Q: What does HSE06@PBE give for the (0001) facet of phenacite-type germanium nitride (film 7.7 angstroms in thickness)?
A: The computed VBM–CBM gap is 2.06 eV.

Q: What does PBE give for a neutral W-on-Se antisite (site 1 of 3) in NbWSe3Te [P3m1] (simulation box of 24 atoms)?
A: The mean density of states in a window of roughly ±0.4 eV centred on E_F is 0.624 states/eV per atom.

Q: What does MACE-MPA-0 (machine-learned potential) give for hafnium zirconium titanium oxide (Hf2ZrTiO8) [Pmm2]?
A: The cell volume per atom is 20.3 Å³ per atom.

Task: estimate the PET-OMat-S (machine-learned potential) result for Mg6Te5Se [P31m].
Answer: stiffness matrix element C44 11.37 GPa, maximum phonon frequency at Γ (simulation cell) 269.3 cm⁻¹, Hill-averaged Poisson ratio 0.343, polycrystalline longitudinal sound velocity 3.868 km/s, polycrystalline transverse sound velocity 1.892 km/s and θ_D^el 197.0 K

Q: What does PBEsol give for the (001) facet of palladium nickel silicide (PdNiSi2) [P21/m] (film 11.7 angstroms in thickness)?
A: The mean NN distance is 2.306 Å, the slab thickness between the outermost nuclei is 10.44 Å and the smallest interatomic separation is 2.259 Å.

Q: What does PBEsol give for the (010) surface of WTiO4 [Cmmm] (13.7 Å film)?
A: The mean NN distance is 1.941 Å, the slab thickness between the outermost nuclei is 13.16 Å and the smallest interatomic separation is 1.835 Å.

Q: What does PBE+D3(BJ) give for As substituting for Se (next to 3 Ti) in ZrTiS2Se2 [P3m1] (12.5% As) (remark: doubtful)?
A: The total spin magnetic moment of the cell is 0.252 μ_B and the maximum local spin moment is 0.034 μ_B.

Task: estimate the PBEsol result for an atomically thin sheet of Bi2Te2S.
Answer: electron affinity χ 4.65 eV

Task: estimate the PBEsol result for the (110) facet of lithium rhodium arsenide (LiRh2As) [Fm-3m] (film 4.1 angstroms in thickness).
Answer: mean density of states in a window of roughly ±0.2 eV centred on E_F 0.748 states/eV per atom

Q: What does PBEsol give for the (001) facet of RuTe2 (ruthenium ditelluride) [Pa-3] (film 6.4 angstroms in thickness)?
A: The E_surf is 1.00 J/m^2.

Q: What does PBEsol give for the (100) facet of ruthenium palladium germanide (RuPdGe2) [P21] (film 4.8 angstroms in thickness) (remark: doubtful: the gap is so narrow that the bands may be crossed or inverted)?
A: The computed direct band gap is 0.291 eV.

Q: What does LDA give for strontium hafnium zirconium oxide (Sr4HfZr3O12) [P4/m]?
A: The computed VBM–CBM gap is 3.72 eV.

Q: What does PBEsol give for a neutral Ge-site vacancy (8-fold site) in HfGe2 (hafnium digermanide) [Cmcm] (simulation box of 30 atoms)?
A: The mean density of states in a window of roughly ±0.4 eV centred on E_F is 0.278 states/eV per atom.

Q: What does r²SCAN+D3(BJ) give for the (001) facet of rock-salt cesium chloride (film 10.3 angstroms in thickness)?
A: The E_surf is 0.15 J/m^2.

Q: What does PBE give for a neutral Al vacancy (site 3 of 5) in Ga3Al5P4Sb4 [R3m] (48-atom cell)?
A: The mean radial displacement of the defect's first coordination shell (positive outward) is -0.494 Å and the maximum change in position of a host atom is 2.077 Å.

Task: estimate the LDA result for the (001) facet of baddeleyite-type NbNO (film 10.2 angstroms in thickness) (remark: doubtful: it includes the strain energy of another functional's geometry).
Answer: E_surf 1.93 J/m^2

Q: What does PBE give for substitutional Se on the P site (next to 1 B) in GaB2P3 [P3m1] (1/12 substitution) (remark: doubtful: it includes the strain energy of another functional's geometry)?
A: The substitutional energy is 0.83 eV.

Task: estimate the PBE result for SiGe3 [P-4m2].
Answer: cell volume per atom 22.8 Å³ per atom

Task: estimate the PBE result for the (010) facet of MnP-type zirconium monotelluride [Pnma] (film 7.6 angstroms in thickness).
Answer: mean NN distance 2.827 Å, slab thickness between the outermost nuclei 6.323 Å and smallest interatomic separation 2.792 Å

Task: estimate the PBEsol result for a neutral N self-interstitial in scandium indium aluminum nitride (ScIn3Al2N6) [Cm] (simulation box of 36 atoms).
Answer: total spin magnetic moment of the cell 1 μ_B and maximum local spin moment 0.368 μ_B

Task: estimate the MACE-MPA-0+D3(BJ) (machine-learned potential) result for substitutional Ga on the Zn site in magnesium zinc oxide (Mg3ZnO4) [P4/mmm] (1/4 substitution).
Answer: substitutional energy 1.02 eV

Task: estimate the GFN1-xTB (tight binding) result for zinc-blende aluminum arsenide [F-43m].
Answer: bulk modulus 67 GPa
When it is measured, the bulk modulus is 77 GPa (zincblende).

Q: What does rev-vdW-DF2 give for WMo3Se4Te4 [P-6m2]?
A: The bulk modulus is 45 GPa.

Task: estimate the WC result for substitutional Pt on the Cr site in spinel cadmium chromium sulfide [Fd-3m] (25% Pt substitution) (remark: doubtful: the moment doesn't fit the electron count, so bands are partly filled on this k-mesh).
Answer: total spin magnetic moment of the cell 8.234 μ_B and maximum local spin moment 2.723 μ_B

Q: What does PET-OMAD-S (machine-learned potential) give for Sb4S3Te3 [C2/m]?
A: The cell volume per atom is 27.9 Å³ per atom.

Q: What does PBEsol give for an atomically thin sheet of W3Te2S4?
A: The VBM depth below vacuum is 5.11 eV.

Task: estimate the PBE result for the (11-20) facet of Li2Zn2PAs [R3m] (film 4.1 angstroms in thickness).
Answer: electron affinity χ 2.61 eV

Q: What does SevenNet-l3i5 (machine-learned potential) give for Ag3HgLi12 intermetallic [Pm-3m]?
A: The heat of formation is -0.19 eV per atom.

Q: What does rVV10 give for N substituting for O (next to 4 Ge) in SnGeO2 [P4/nmm] (1 in 16)?
A: The unit-cell edge length a is 3.756 Å, the cell length c is 9.446 Å, the mean dopant–neighbour distance over the 4 closest atoms is 2.053 Å and the relative change in volume per atom is -0.989 %.

Q: What does PBEsol+D3(BJ) give for an atomically thin sheet of In2TeSe [R3m] (1-layer slab) (remark: doubtful)?
A: The electron affinity χ is 4.13 eV.

Q: What does PBE give for the (110) facet of scandium indium nitride (Sc4InN5) [I4/mmm] (film 6.8 angstroms in thickness)?
A: The electron affinity χ is 2.80 eV.

Q: What does HSE06@PBE give for an atomically thin sheet of BiSb3Se3Te3 [Cm] (1-layer slab)?
A: The computed direct band gap is 1.375 eV.